DFT results

compound; space group; theory; mixing energy relative to Rb2SrCaAs2 and Cs2SrCaAs2 in the P-4m2 structure [meV/atom]
orthorhombic CsRbSrCaAs2; No. 25; SevenNet-l3i5 (machine-learned potential); 2.189